NbSeTe, isolated sheet by r2SCAN (remark: doubtful) => work function φ 5.45 eV
Ti3PtSi4 (Pm), -4.5% uniaxial strain along [001], other dimensions held by PBE => DOS within ~0.2 eV of EF 0.611 states/eV per atom
hexagonal WPI (P6̄m2, hexagonal) by rev-vdW-DF2 => atomic volume 20.4 Å³/atom
trigonal CoAgCu (P3m1, trigonal), -3% isotropic strain within the (0001) plane by PBE => atomic volume 13.2 Å³/atom
trigonal zinc silicon nitride (P3m1, trigonal) by PBE+D3 => calculated band-gap energy 0.83 eV
cubic Fe₃Au (Pm3̄m, cubic) by revPBE (remark: doubtful) => net magnetic moment μ 2.05 μB per atom
tetragonal La₂MnAlO₆ (P4/mmm, tetragonal), P = 5 GPa by PBEsol => unit-cell parameter a 3.788 Å, c-axis length 7.520 Å, mass per unit volume 7.012 g/cc, mean NN distance 2.034 Å, minimum first-shell distance around Al 1.845 Å, longest Al–X distance (X = first-shell neighbor) 1.894 Å
tetragonal CdZnS₂ (P4̄m2, tetragonal), -1.5% isotropic strain within the (001) plane by Stillinger-Weber (force field) => atomic volume 21.8 Å³/atom
Ta2SSe3 (R3m) by PET-OMAD-S (machine-learned potential) (remark: doubtful: it includes the strain energy of another functional's geometry) => energy relative to the ordered Pm structure -1.113 meV/atom
zincblende scandium mononitride by PBE (remark: doubtful) => mh* (harmonic average over directions) 1.759 mₑ
orthorhombic SiSn (Pmma, orthorhombic), -3% strain applied along the [010] axis by MACE-MPA-0 (machine-learned potential) => atomic volume 27.0 Å³/atom
orthorhombic GeSiO₄ (C222₁, orthorhombic) by r2SCAN => K0 19 GPa
rhombohedral RhPt (R3̄m, rhombohedral) by SCAN => DOS within ~0.2 eV of EF 1.532 states/eV per atom, Fermi velocity averaged over the Fermi surface 4.713 10⁵ m/s
trigonal Hf₂S₂TeSe (P3m1, trigonal) by PBE+D3(BJ) => heat of formation -1.37 eV atom⁻¹
WCoSi (Amm2), +1.6% uniaxial strain along [010] by PET-OMAD-S (machine-learned potential) => E(ε) − E(0) 3.146 meV/atom, σ (uniaxial, tension positive) 5.087 GPa
wolframite-type ScTaO4 (P2/c), -0.8% biaxial strain in the (100) plane by PBEsol => E(ε) − E(0) 1.158 meV/atom, average of the two in-plane principal stresses (tension taken as positive) -1.717 GPa
monoclinic Sc₂InN₃ (C2/m, monoclinic), -0.8% isotropic strain within the (001) plane by LDA => atomic volume 11.3 Å³/atom
orthorhombic MnGeO₄ (Cmmm, orthorhombic), -1% isotropic strain within the (001) plane by PBE => unit-cell parameter a 6.242 Å, unit cell dimension b 6.284 Å, c-axis length 2.910 Å, mass per unit volume 5.574 g/cc, mean NN distance 1.892 Å, minimum first-shell distance around Ge 1.892 Å
cubic HfZrW₄ (F4̄3m, cubic) by PBE => atomic volume 18.6 Å³/atom
trigonal oxygen (P3₂21, trigonal) by r2SCAN+D3(BJ) => mh* (harmonic average over directions) 3.217 mₑ
trigonal PSe (P3̄m1, trigonal), +2.25% strain applied along the [112̄0] axis by B3LYP (remark: doubtful: the step to a band edge, which was taken from another method's bands, may not hold here) => calculated band-gap energy 0.51 eV
trigonal TiMoS₂Se₂ (P3m1, trigonal) by PBE+D3(BJ) => unit-cell parameter a 3.285 Å, c-axis length 12.18 Å, mass per unit volume 5.335 g/cc, mean NN distance 2.451 Å, minimum first-shell distance around S 2.392 Å, longest S–X distance (X = first-shell neighbor) 2.417 Å
gallium(III) nitride, -3% isotropic strain within the (112̄0) plane by HSE06@PBE => calculated band-gap energy 3.19 eV [expt.: unstrained GaN (wurtzite, P63mc): band gap = 3.44 eV (300 K)]
InAgHf2O6 (I-42m) by PBE => atomic volume 12.9 Å³/atom
orthorhombic Sc₃BN₄ (Cmc2₁, orthorhombic) by r2SCAN => atomic volume 11.5 Å³/atom
BaCaVO4 (I4mm), +3% biaxial strain in the (100) plane, other dimensions held by PBEsol (remark: doubtful) => E(ε) − E(0) 15.42 meV/atom
rhombohedral Ir₄GeSi₃ (R3, rhombohedral) by PET-OMat-S (machine-learned potential) => polycrystalline shear modulus in the Voigt-Reuss-Hill approximation 74.99 GPa, aggregate Young's modulus Y (VRH) 202.7 GPa, elastic stiffness coefficient c11 332.4 GPa, elastic stiffness coefficient c12 177.8 GPa, elastic stiffness coefficient c13 174.3 GPa, elastic stiffness coefficient c33 332.5 GPa
tetragonal K₂MnCoF₆ (P4/mmm, tetragonal), +0.8% strain applied along the [100] axis by PET-OMat-S (machine-learned potential) (remark: not the ground state) => atomic volume 14.8 Å³/atom
trigonal Ga₂AlNSb₂ (P3m1, trigonal) by PBE => DOS within ~0.2 eV of EF 0.253 states/eV per atom
orthorhombic Ba₂ZrTiO₆ (Amm2, orthorhombic), -3% isotropic strain within the (001) plane by rev-vdW-DF2 => effective mass of electrons 0.61 mₑ
Cr3Si (Fm-3m), +2% biaxial strain in the (110) plane by PBE (remark: doubtful) => net magnetic moment μ 0.49 μB per atom
rhombohedral In₅Ga₂NAs₆ (R3m, rhombohedral) by PBE+D3(BJ) => calculated band-gap energy 0.00 eV